Crystal  Case  Method  Remark  ΔE_TS relative to the clean surface (gas-phase reference for both) [eV]
the reaction Co(CH2CHCH2)(CO)3* → Co(CH2CHCH)(CO)3* + H* on Si-terminated CoSi2(111) precovered with 8.1 H per nm²  1.49 nm² cell  r2SCAN+rVV10//rev-vdW-DF2  the same calculation in rev-vdW-DF2 missed its lab check on clean surfaces' barriers; the layer has a lower arrangement that the search missed; the barrier may be far too high, as the path may not begin at the reactant's lowest pose; it binds differently on the clean surface  0.52
reaction Ru(hfac)2(CO)2* → Ru(hfac)2(CO)* + CO* on Ru(0001) precovered with 0.6 hfac per nm²  1.59 nm² cell, hfac: hexafluoroacetylacetonate  optB88-vdW//rev-vdW-DF2  the same calculation in rev-vdW-DF2 missed its lab check on clean surfaces' barriers  -0.19
reaction Ir(MeCp)(chd)* → Ir(chd)* + (MeCp)* on Ir(111) precovered with 5.6 CO per nm²  1.61 nm² cell, chd: 1,3-cyclohexadiene  optB88-vdW//rev-vdW-DF2  the same calculation in rev-vdW-DF2 missed its lab check on clean surfaces' barriers; the clean surface's value is doubtful; DFT didn't follow the whole path; it binds differently on the clean surface; the clean surface's cell may differ in width  0.42
Ta(CH3)3Cl2* + H* → Ta(CH3)2Cl2* + CH4* at the Si-terminated (10-12) facet of TaSi2 with 13.8 H per nm² already preadsorbed  simulation cell of 1.53 nm² in the surface plane  optB88-vdW//rev-vdW-DF2  the same calculation in rev-vdW-DF2 missed its lab check on clean surfaces' barriers; the surface itself rearranges; the layer rearranges into a higher form than its reference, and a lower one may exist; it binds differently on the clean surface  1.27
SiH2Cl2* → SiHCl2* + H* on Cl-precovered Ni/Si-terminated NiSi(111) (6.9 Cl/nm²)  simulation cell of 1.16 nm² in the surface plane  RPBE//rev-vdW-DF2  it binds differently on the clean surface  1.14
reaction MoCp(CO)2(NO)* → Mo(CO)2(NO)* + (Cp)* on Mo(321) precovered with 6.6 CO per nm²  simulation cell of 1.67 nm² in the surface plane  rev-vdW-DF2  this method missed its lab check on clean surfaces' barriers; the layer rearranges into a higher form than its reference, and a lower one may exist; only an estimate, as no saddle converged; the clean surface's value is doubtful  3.64
chd* → cyclo[CH2CHCHCHCHCH]* + H* on Rh(111) with 3.0 CH2CHCH2 nm⁻² preadsorbed  1.01 nm² cell, chd: 1,3-cyclohexadiene  RPBE//rev-vdW-DF2  the barrier may be too high, as the path starts above the reactants' lowest state; the layer rearranges into a higher form than its reference, and a lower one may exist; the clean surface's value is doubtful  2.29
reaction SiH3CH3* → CH3* + SiH3* on Si-terminated tetragonal MoSi2(112) precovered with 5.6 I per nm²  simulation cell of 1.24 nm² in the surface plane  RPBE//rev-vdW-DF2  the barrier may be far too high, as the path may not begin at the reactant's lowest pose; the surface itself rearranges; the layer rearranges into a higher form than its reference, and a lower one may exist; the search may have missed a lower arrangement of the layer; the clean surface was searched harder than the layer; it binds differently on the clean surface  1.86
surface reaction Si2Cl6* → SiCl2SiCl3* + Cl* over CoSi(100) (Co/Si termination) at a Me-amd coverage of 2.6 per nm²  1.56 nm² cell, Me-amd: N,N'-dimethylacetamidinate  rev-vdW-DF2  this method missed its lab check on clean surfaces' barriers; the saddle has no imaginary mode on a rigid slab; the clean surface's cell may differ in width  0.37
reaction SiH3CH3* → CH3* + SiH3* on Si-terminated NiSi2(111) precovered with 5.2 CH3 per nm²  simulation cell of 1.15 nm² in the surface plane  optB88-vdW//rev-vdW-DF2  the same calculation in rev-vdW-DF2 missed its lab check on clean surfaces' barriers; it binds differently on the clean surface  0.20
the reaction Al(CH3)2Cl* → Al(CH3)2* + Cl* on Al-terminated Al3Ti(110) precovered with 3.6 N(CH3)2 per nm²  1.4 nm² cell  rev-vdW-DF2  this method missed its lab check on clean surfaces' barriers; the layer rearranges into a higher form than its reference, and a lower one may exist; it binds differently on the clean surface; the clean surface's value is doubtful  0.93
reaction Al(C2H5)3* → Al(C2H5)2* + C2H5* on Al-terminated RuAl(100) precovered with 1.9 chd per nm²  1.61 nm² cell, chd: 1,3-cyclohexadiene  RPBE//rev-vdW-DF2  the barrier may be too high, as the path starts above the reactants' lowest state; the clean surface's cell may differ in width  0.51
the reaction Ni(CH2CHCH2)(Cp)* → Ni(Cp)* + CH2CHCH2* on Al/Ni-terminated NiAl(110) precovered with 5.3 CH3 per nm²  0.94 nm² cell  RPBE//rev-vdW-DF2  DFT didn't follow the whole path; the clean surface's value is doubtful; it binds differently on the clean surface  0.06
reaction Ti(N(CH3)2)2Cl2* → Ti(CH3NCH2)(N(CH3)2)Cl2* + H* on Si-terminated C54-TiSi2(111) precovered with 3.7 N(CH3)2 per nm²  simulation cell of 1.36 nm² in the surface plane  r2SCAN+rVV10//rev-vdW-DF2  the same calculation in rev-vdW-DF2 missed its lab check on clean surfaces' barriers; it binds differently on the clean surface  1.63
reaction Pt(CH2CHCH2)2* → Pt(CH2CHCH2)* + CH2CHCH2* on Si-terminated PtSi(011) (axes b < a < c) precovered with 15.8 Si per nm²  simulation cell of 1.58 nm² in the surface plane  r2SCAN+rVV10//rev-vdW-DF2  the same calculation in rev-vdW-DF2 missed its lab check on clean surfaces' barriers; the barrier may be far too high, as the path may not begin at the reactant's lowest pose; the surface itself rearranges; the search may have missed a lower arrangement of the layer; it binds differently on the clean surface  1.49
reaction Si2H6* + Cl* → SiH3SiH2* + HCl* on Si-terminated IrSi(011) (axes b < a < c) precovered with 8.9 Cl per nm²  simulation cell of 1.57 nm² in the surface plane  r2SCAN+rVV10//rev-vdW-DF2  the same calculation in rev-vdW-DF2 missed its lab check on clean surfaces' barriers; it binds differently on the clean surface  1.58
reaction Si2H6* → 2 SiH3* on Ni-terminated δ-Ni2Si(100) (axes b < a < c) precovered with 2.9 CH2CHCH2 per nm²  simulation cell of 1.05 nm² in the surface plane  optB88-vdW//rev-vdW-DF2  the same calculation in rev-vdW-DF2 missed its lab check on clean surfaces' barriers; the layer rearranges into a higher form than its reference, and a lower one may exist; the clean surface was searched harder than the layer; only an estimate, as no saddle converged  1.25
reaction ScCp2Cl* + H* → ScCpCl* + CpH* on Al/Sc-terminated Al3Sc(111) precovered with 10.3 H per nm²  simulation cell of 2.03 nm² in the surface plane  r2SCAN+rVV10//rev-vdW-DF2  the same calculation in rev-vdW-DF2 missed its lab check on clean surfaces' barriers; only an estimate, as no saddle converged; the clean surface's cell may differ in width; the clean surface's value is doubtful; it binds differently on the clean surface  1.58
dissociation of adsorbed AlI3 into adsorbed AlI2 and I on the Br-covered, Al-terminated Al3Ta(110) surface (7.2 Br nm⁻²)  simulation cell of 1.4 nm² in the surface plane  optB88-vdW//rev-vdW-DF2  the same calculation in rev-vdW-DF2 missed its lab check on clean surfaces' barriers; the layer has a lower arrangement that the search missed; the surface itself rearranges; counts from the reactant's rearranged layer; may include a further rebuilding of the surface; it binds differently on the clean surface  1.75
dissociation of adsorbed SiHCl3 into adsorbed SiCl3 and H on the Cl-covered, Si-terminated Mo3Si(110) surface (8.9 Cl nm⁻²)  simulation cell of 1.35 nm² in the surface plane  r2SCAN+rVV10//rev-vdW-DF2  the same calculation in rev-vdW-DF2 missed its lab check on clean surfaces' barriers; the layer rearranges into a higher form than its reference, and a lower one may exist; DFT didn't follow the whole path; it binds differently on the clean surface; the clean surface's value is doubtful  2.92
reaction Al(C2H5)3* → Al(C2H5)2* + C2H5* on Al/Rh-terminated RhAl(110) precovered with 5.9 Cl per nm²  simulation cell of 1.01 nm² in the surface plane  rev-vdW-DF2  this method missed its lab check on clean surfaces' barriers; the saddle has no imaginary mode on a rigid slab; the layer rearranges into a higher form than its reference, and a lower one may exist; it binds differently on the clean surface  0.81
the reaction SiH3Cl* → SiH2Cl* + H* on Si-terminated tetragonal WSi2(112) precovered with 9.6 Si per nm²  1.24 nm² cell  r2SCAN+rVV10//rev-vdW-DF2  the same calculation in rev-vdW-DF2 missed its lab check on clean surfaces' barriers; the surface itself rearranges; the clean surface's value is doubtful  -0.18
reaction H2O* + O* → 2 OH* on Ru/Si-terminated CsCl-type RuSi(110) precovered with 14.4 Si per nm²  simulation cell of 0.97 nm² in the surface plane  rev-vdW-DF2  this method missed its lab check on clean surfaces' barriers; the surface itself rearranges; it binds differently on the clean surface  -0.93
elementary step Si2Cl6* → SiCl2SiCl3* + Cl* on NbSi2(10-12) (Si termination) with N(CH3)2 pre-adsorbed at 3.3 per nm²  simulation cell of 1.53 nm² in the surface plane  RPBE//rev-vdW-DF2  the layer rearranges into a higher form than its reference, and a lower one may exist; the search may have missed a lower arrangement of the layer; getting through the layer probably has a higher barrier; it binds differently on the clean surface  0.60